Task: estimate the PBEsol result for SnSrTe₄Tl₂ (#121).
Answer: heat of formation -0.57 eV atom⁻¹

Task: estimate the PBEsol+U result for O₈Zn₆Zr (#225) (remark: without LO-TO splitting).
Answer: ω_max(Γ) 626 cm⁻¹

Task: estimate the LAK result for As₄Ge₃ (#227).
Answer: heat of formation 0.34 eV atom⁻¹

Task: estimate the HSE06 result for Cs3AgMoWO8 (P3m1) (on the lattice of Cs3NaMoWO8).
Answer: theoretical band-gap energy 5.51 eV

Q: What does MACE-MPA-0 (machine-learned potential) give for K2NaBi (F-43m)?
A: The lowest optical phonon frequency at Γ (imaginary shown as negative) is 64.35 cm⁻¹.

Task: estimate the MACE-MPA-0 (machine-learned potential) result for Ga4AlSb5 (Imm2) (+2.25% shear strain between [001] and [010]).
Answer: lowest optical phonon frequency at Γ (imaginary shown as negative) 46.01 cm⁻¹

Q: What does PBEsol give for Ca₂MgSe₃ (#71)?
A: The V/N is 23.7 A^3/atom.

Q: What does PBEsol give for Al₅AsN₂Sb₂ (#160)?
A: The heat of formation is -0.30 eV atom⁻¹.

Task: estimate the PET-OMat-S (machine-learned potential) result for Ni₈Pd (#139).
Answer: lowest optical phonon frequency at Γ (imaginary shown as negative) 148.6 cm⁻¹

Task: estimate the vdW-DF-cx result for O₄PbZr (#65).
Answer: theoretical band-gap energy 0.44 eV

Task: estimate the PBEsol result for GeHfRu₂ (#123).
Answer: bulk modulus B 232 GPa

Q: What does PBEsol give for chromium gallium carbide (#160)?
A: The second-order elastic constant C13 is 131.1 GPa, the second-order elastic constant C33 is 377.7 GPa, the second-order elastic constant C44 is 146.7 GPa, the isotropic Poisson ratio (VRH) is 0.226, the vL (polycrystal) is 7.404 km/s and the polycrystalline transverse sound velocity is 4.406 km/s.

Q: What does WC give for omega-phase niobium?
A: The DOS within ~0.2 eV of EF is 0.935 states/eV per atom and the mean Fermi velocity ⟨vF⟩ is 4.494 10⁵ m/s.

Task: estimate the PET-OMAD-S (machine-learned potential) result for AsNbZr (#139).
Answer: V/N 17.9 A^3/atom

Q: What does PBEsol give for AlN₃Sc₂ (#164) ((0001) plane strained biaxially by +2.4%) (remark: without LO-TO splitting)?
A: The ω_max(Γ) is 671 cm⁻¹.

Task: estimate the r2SCAN+rVV10 result for NiZn₅ (#155).
Answer: theoretical band-gap energy 0.00 eV

Task: estimate the r2SCAN+rVV10 result for Hf2ZrSnSe8 (C2/m).
Answer: mean bond length between the Sn site and its 6 nearest neighbours 2.717 angstrom

Q: What does r²SCAN give for Ta₃V (#123) (at the lattice parameters of VW₃)?
A: The DOS within ~0.2 eV of EF is 1.328 states/eV per atom, the mean Fermi velocity ⟨vF⟩ is 4.961 10⁵ m/s, the Drude plasma energy ħω_p averaged over directions is 9.043 eV, the intraband plasma frequency ωp (E ∥ ab) is 8.998 eV, the Drude ħω_p (c-axis component) is 9.131 eV and the orientation-averaged ρλ product is 3.847 10⁻¹⁶ Ω m².

Task: estimate the r2SCAN+SOC result for TaNbSi3C5 (P3m1) (at 1.5 GPa) (remark: doubtful: the average over energy may be far from the value at the Fermi level itself, and can even change the other way).
Answer: DOS within ~0.2 eV of EF 0.310 states/eV per atom

Task: estimate the HSE06 result for S₂Se₆Sn₂WZr (#12) (remark: doubtful: the cell and its end members may not have kept one structure).
Answer: ΔE_mix vs. C2/m ZrWSn₂S₈ and C2/m ZrWSn₂Se₈ 7.675 meV atom⁻¹

Task: estimate the HSE06+D3(BJ) result for C₂CuN₂O₂ (#2) (remark: not the ground state).
Answer: net magnetic moment μ 0.14 Bohr magnetons per atom

Q: What does PBEsol give for AsBa₂O₆Sc (#225)?
A: The V/N is 12.8 A^3/atom.

Task: estimate the PBEsol on HSE06 bands + spin-orbit coupling result for CdMgO₄Zn₂ (#121).
Answer: spherically averaged electron mobility μn (300 K) 188.5 cm²/(V s), basal-plane component of the electron mobility tensor at 300 K 192.5 cm²/(V s) and μe along c at 300 K 180.6 cm²/(V s)

Task: estimate the PBEsol result for AuC₄N₄Rb₃ (#161) (at the lattice parameters of K₃AuC₄N₄).
Answer: theoretical Eg^dir 4.372 eV

Q: What does r²SCAN give for Cu2CdGeS2Te2 (Fmm2) (remark: without LO-TO splitting)?
A: The ω_max(Γ) is 312 cm⁻¹.

Task: estimate the HISS result for Au₂LuO₆Sc (#10) ((100) plane strained biaxially by +4.5%).
Answer: theoretical band-gap energy 2.12 eV

Q: What does r²SCAN give for AsCs₂NO₆ (#25)?
A: The crystal density is 3.914 g/cc, the average nearest-neighbor distance is 1.773 angstrom, the lattice parameter along the a axis is 5.673 angstrom, the unit-cell parameter b is 6.186 angstrom, the lattice constant c is 5.450 angstrom and the mean interatomic distance between nitrogen and its 3 nearest neighbouring atoms is 1.256 angstrom.

Task: estimate the MS-PBEl result for Cu₂P₂Zr (#164) (under uniaxial strain of +4.5% in the [0001] direction).
Answer: V/N 15.7 A^3/atom

Q: What does PET-MAD-S 1.6 (machine-learned potential) give for TiZrSn2Sb2 (P4mm)?
A: The V/N is 23.0 A^3/atom.

Q: What does PBEsol give for Zn5SSe4 (R3m) (+1.2% biaxial strain in the (11-20) plane)?
A: The elastic strain energy is 2.425 meV atom⁻¹ and the mean in-plane stress (negative in compression) is 1.481 GPa.

Task: estimate the PBEsol result for BiLa₂ (#139) (remark: without LO-TO splitting).
Answer: ω_max(Γ) 117 cm⁻¹

Task: estimate the rVV10 result for Hf₃Se₅Te₃Zr (#156) (at the lattice parameters of Hf₃TiSe₅Te₃) (remark: without LO-TO splitting).
Answer: ω_max(Γ) 238 cm⁻¹